{"compound": "interstitial oxygen close to the interface of a-HfO2 on 1L WS2", "system": "0.1 Å into the monolayer WS2 from interface 1, bonded to 1 S at charge 0, bonded to 1 H + 1 Hf at charge -2", "method": "HSE06+D3(BJ)", "remark": "one site in one model; this method missed its lab check", "isotropic 183W hyperfine parameter at the most spin-polarized atom in charge state -1 [MHz]": 36.2}